compound & system & theory & remark & result \\
\hline
a-SiO₂ with 4.1 OH/nm² & reaction O-H* + O-PCl2* → (O)2PCl* + HCl (later ligand exchange; following O-H* + PCl3 → O-PCl2* + HCl; the grafted P is bonded to one O of the surface), 1.45 nm² simulation cell & transition-state theory on r²SCAN+rVV10 & this method missed its lab check on barriers; one patch of a glass that a learned potential made & log k (base 10, s⁻¹), 100 °C -4.2; log k (base 10, s⁻¹), 200 °C -0.8; log k (base 10, s⁻¹), 300 °C 1.5; log k (base 10, s⁻¹), 400 °C 3.1 \\
otherwise H-covered Si(001)-2×1 & reaction F* + H* → HF(g) (recombinative desorption) at facing atoms of two dimer rows (Si-F and Ge-H), 2.36 nm² cell & transition-state theory on HSE06-D3(BJ)//r²SCAN+rVV10 with a ωB97M-V cluster correction & r2SCAN+rVV10 missed its lab check on barriers; a state with two lone dangling bonds may have a lower, spin-polarized form; the products lie above the transition state & log10 of the first-order rate constant for barrier crossing in 1/s at 400 °C -10.0; log10 of the first-order rate constant for barrier crossing in 1/s at 600 °C -4.7; log10 of the first-order rate constant for barrier crossing in 1/s at 800 °C -1.3; log10 of the first-order rate constant for barrier crossing in 1/s at 1000 °C 1.0 \\
H-saturated Si(100)-2×1 (two H per dimer, one on each Si) & reaction Si-H* + Al(NMe2)3 → Si-Al(NMe2)2* + HNMe2 (ligand exchange on a hydrogen-ended surface), computational cell spanning 1.18 nm^2 & transition-state theory on r²SCAN+rVV10 & not checked against measurements & log10(kf/s⁻¹) at 100 °C starting from the adsorbed pre-reaction complex 2.9; log10(kf/s⁻¹) at 200 °C starting from the adsorbed pre-reaction complex 5.0; log10(kf/s⁻¹) at 300 °C starting from the adsorbed pre-reaction complex 6.4; log10(kf/s⁻¹) at 400 °C starting from the adsorbed pre-reaction complex 7.3 \\
Ge(100) (2×1) surface with two H per dimer, one on each dimer atom & reaction Ge-H* + SiH2Cl2 → Ge-SiH2Cl* + HCl (ligand exchange on a hydrogen-ended surface), 1.28 nm² simulation cell & transition-state theory on r²SCAN+rVV10 & not checked against measurements & lg(k/s⁻¹), adsorbed state → TS, at 300 °C -1.3; lg(k/s⁻¹), adsorbed state → TS, at 400 °C 0.8 \\
β-Si3N4(0001) with 6.0 NH2 and 6.0 NH per nm² & etch step (*N)2(*NH)SiH + HF(g) → (*N)2(*NH)SiF + H2(g) (HF replacing H), 1.50 nm² cell & transition-state theory on RPBE//r²SCAN+rVV10 & r2SCAN+rVV10 missed its lab check on barriers & log₁₀[k(25 °C)/s⁻¹] for reaction from the adsorbed complex -16.2; log₁₀[k(250 °C)/s⁻¹] for reaction from the adsorbed complex -3.6; log₁₀[k(600 °C)/s⁻¹] for reaction from the adsorbed complex 3.1 \\
hydroxylated (0001) surface of α-Al₂O₃ with a bridging OH density of 15.3 nm⁻² & reaction O-H* + FeCp2 → O-Fe(C5H5)* + CpH (first ligand exchange), 1.37 nm² simulation cell & transition-state theory on HSE06-D3(BJ)//r²SCAN+rVV10 & r2SCAN+rVV10 missed its lab check on barriers; a spin crossing wasn't calculated; its electronic state is in doubt & lg(k/s⁻¹), adsorbed state → TS, at 100 °C -26.0; lg(k/s⁻¹), adsorbed state → TS, at 200 °C -17.4; lg(k/s⁻¹), adsorbed state → TS, at 300 °C -11.9; lg(k/s⁻¹), adsorbed state → TS, at 400 °C -7.9 \\
otherwise clean GaN(10-10), strained by −1.5% in its plane & reaction CH3* + H* → CH4(g) (recombinative desorption) at two bonded surface atoms (Ga-CH3 and N-H), 1.28 nm² cell & transition-state theory on rev-vdW-DF2//r²SCAN+rVV10 & r2SCAN+rVV10 missed its lab check on barriers & log k (base 10, s⁻¹), 700 °C 1.6; log k (base 10, s⁻¹), 900 °C 3.6; log k (base 10, s⁻¹), 1100 °C 5.0 \\